DFT results

DFT-PBEsol run on rock-salt NbC (Fm-3m), neutral C vacancy, 32-atom cell finished: DOS near E_F (about ±0.4 eV) = 0.373 states/eV per atom
revPBE run on ordered W₀.₅Mo₀.₅Si₂ (C2/m), iron-for-molybdenum substitution, Fe doping level: 25% finished: DOS near E_F (about ±0.4 eV) = 0.153 states/eV per atom, spin polarisation near the Fermi level = 8.12 %, net μ_spin per cell = 1.485 Bohr magnetons, highest spin moment of any atom = 1.373 Bohr magnetons
DFT-PBEsol run on ZrNbCN (R3m) finished: DOS near E_F (about ±0.4 eV) = 0.321 states/eV per atom
DFT-PBE run on TaC (Immm) finished: DOS near E_F (about ±0.4 eV) = 0.311 states/eV per atom
DFT (LDA) run on ZrCo₆Ge₆ (P6/mmm) (remark: doubtful: the average over energy may be far from the value at the Fermi level itself, and can even change the other way) finished: DOS near E_F (about ±0.4 eV) = 0.679 states/eV per atom
revPBE run on AgCu₂Sn (Pmm2), zinc-for-tin substitution (site 2 of 2), Zn doping level: 25% finished: DOS near E_F (about ±0.4 eV) = 0.282 states/eV per atom
r²SCAN+SOC run on AuAg₄In₃ (P6̄m2), cadmium-for-indium substitution (next to 12 In), substituted fraction x = 1/12 (remark: doubtful) finished: DOS near E_F (about ±0.4 eV) = 0.293 states/eV per atom
DFT (r2SCAN) run on PtPdSi₂ (Pmn2₁), (100) slab, film thickness 3.6 Å finished: DOS near E_F (about ±0.4 eV) = 0.533 states/eV per atom
DFT-PBEsol run on ScTaReZn (F4̄3m), neutral scandium antisite on the rhenium site, 32-site supercell finished: DOS near E_F (about ±0.4 eV) = 0.708 states/eV per atom
DFT (LDA) run on Mo4S4SeTe3 (P3m1) finished: DOS near E_F (about ±0.4 eV) = 0.078 states/eV per atom
DFT (r2SCAN) run on TiCuAl₄ (I4̄m2) finished: DOS near E_F (about ±0.4 eV) = 0.407 states/eV per atom
DFT-PBEsol run on Ta₂NbIr (Fm3̄m) finished: DOS near E_F (about ±0.4 eV) = 0.519 states/eV per atom
DFT-PBE run on Y₂PtZn (P4/mmm), neutral oxygen in an interstitial position, 32-site supercell finished: DOS near E_F (about ±0.4 eV) = 0.596 states/eV per atom
DFT-PBEsol run on ordered Bi₂Te₀.₅Se₀.₅ (P3̄m1), bromine-for-tellurium substitution, Br doping level: 16.7% (remark: doubtful) finished: DOS near E_F (about ±0.4 eV) = 0.425 states/eV per atom
DFT (LDA) run on pyrite-type SiP2 (Pa-3), Sb substituting for Si, 1 in 8 finished: DOS near E_F (about ±0.4 eV) = 0.135 states/eV per atom
BLYP run on cubic PdSe₂, tellurium-for-selenium substitution, substituted fraction x = 1/16 finished: DOS near E_F (about ±0.4 eV) = 0.567 states/eV per atom